DFT results

* fluorinated β-Ga2O3(010) with 11.6 F/nm², ligand transfer F* + TiCl4 → Cl* + TiFCl3, which hands Cl to a top Ga atom (originally bonded to 3 F and 2 O; already with 1 Cl in place of as many F), lateral cell area of 1.37 nm²: r²SCAN+rVV10 (remark: this method missed its lab check on barriers; a higher saddle may lie on the way; a lower path may exist; the ligand ends on another atom; the surface is metastable, as it has a lower form) max_(i<j) (Ej − Ei) along the reaction path, including desorption 0.89 eV
* inward transport of carbon atoms at the (111)-oriented palladium surface, θ_C = 1.7 atoms/nm², lowest surface minimum → lowest subsurface minimum ≤ 2.15 Å deep: BEEF-vdW on rescaled rev-vdW-DF2 geometries energy barrier for the entire pathway, neglecting zero-point vibrational energy 0.19 eV
* Cl-terminated Si(001)-(2×1), reaction AsH3(g) + Cl* → AsH2* + HCl(g) (exchange with a surface group; the two bonds swap partners) at a surface Ge atom next to Si, periodic cell with a 2.36 nm² cross section: RPBE//r²SCAN+rVV10 (remark: not checked against measurements; includes a rearrangement after desorption) effective activation barrier E_eff (maximum height of any state above any preceding state, desorption included) 1.65 eV
* hydrogen outdiffusion at the aluminum (111) surface, 2.0 H atoms/nm², from the lowest-energy site at a depth of 2.15–4.3 Å to the lowest-energy site within 2.15 Å below the surface: rev-vdW-DF2 energy barrier for the entire pathway, neglecting zero-point vibrational energy 0.32 eV, ΔE_ZPE (transition state minus initial state) -0.03 eV, pre-exponential factor at 300 °C 9.7e+12 s⁻¹
* Ti(0001) with 0.8 F per nm² on its terrace, etch step *TiF2 + *F → TiF3(g) (the Ti is an adatom, and takes F from the terrace), 1.19 nm² cell: rev-vdW-DF2//r²SCAN+rVV10 (remark: not checked against measurements; its electronic state is in doubt; r2SCAN+rVV10's magnetism here may be an artefact; the open-shell product is less sure) max_(i<j) (Ej − Ei) along the reaction path, including desorption 4.32 eV
* outward diffusion of C at the Al/Sc-terminated Al3Sc(111) surface, 1.1 C atoms/nm², from its most stable site 2.15 to 4.3 Å deep to that up to 2.15 Å deep: rev-vdW-DF2 (remark: not checked against measurements; run without spin, though it may be magnetic) energy barrier for the entire pathway, neglecting zero-point vibrational energy 1.70 eV, ΔE_ZPE (transition state minus initial state) -0.04 eV, pre-exponential factor at 300 °C 9.9e+12 s⁻¹
* Cl-covered Si0.75Ge0.25(001)-2×1, strained to the lattice of Si (−1.0%), reaction SiH4(g) + Cl* → H* + SiH3Cl(g) (exchange with a surface group; the two bonds swap partners) at a surface Si atom, 2.36 nm² cell: rev-vdW-DF2//r²SCAN+rVV10 (remark: not checked against measurements; includes a rearrangement after desorption; one random arrangement of the alloy) ΔE‡_overall, largest rise from any state to a subsequent one, desorption step included 1.46 eV
* inward transport of hydrogen atoms at the (111)-oriented platinum surface, 14.8 H/nm² adlayer (7/cell), weakest-bound atom, subsurface ≤ 2.15 Å deep → 2.15–4.3 Å deep, most stable site of each range, rest on the surface: rev-vdW-DF2 (remark: not checked against measurements) energy barrier for the entire pathway, neglecting zero-point vibrational energy 0.22 eV, ΔE_ZPE (transition state minus initial state) 0.03 eV, pre-exponential factor at 300 °C 7.5e+12 s⁻¹
* OH-terminated a-SiO2, 4.1 OH/nm², etch step (*O)3Si(OH) + HF(g) + MeOH(g) → (*O)3SiF + CH3OH(g) + H2O(g) (HF replacing OH, with MeOH as the proton's relay), starting geometry around one Si atom: Si-O bonds of 1.59, 1.61, 1.64 and 1.65 Å, in a cell of 1.45 nm²: RPBE//r²SCAN+rVV10 (remark: r2SCAN+rVV10 missed its lab check on barriers; a better way to the gas may need less; one patch of a glass that a learned potential made; one site of one small amorphous model; the surface is metastable, as it has a lower form) max_(i<j) (Ej − Ei) along the reaction path, including desorption 1.35 eV
* inward diffusion of H at the Ni/Si-terminated NiSi(111) surface, axes b < a < c, 1.3 H atoms/nm², from its most stable site on the surface to that up to 2.15 Å deep: RPBE on rescaled rev-vdW-DF2 geometries (remark: not checked against measurements; a lower route may have been missed) energy barrier for the entire pathway, neglecting zero-point vibrational energy 1.32 eV
* Nb(110) with 0.8 F per nm² on its terrace, etch step *NbF3 + *F → NbF4(g) (the Nb is an adatom, and takes F from the terrace), 1.23 nm² cell: rev-vdW-DF2//r²SCAN+rVV10 (remark: not checked against measurements; a higher saddle may lie on the way; the open-shell product is less sure) max_(i<j) (Ej − Ei) along the reaction path, including desorption 3.32 eV
* Ru(0001) with 1.0 F per nm² on its terrace, etch step *RuF3 + *F → RuF4(g) (the Ru is an adatom, and takes F from the terrace), 1.01 nm² cell: RPBE//r²SCAN+rVV10 (remark: not checked against measurements; a higher saddle may lie on the way; the open-shell product is less sure) max_(i<j) (Ej − Ei) along the reaction path, including desorption 2.93 eV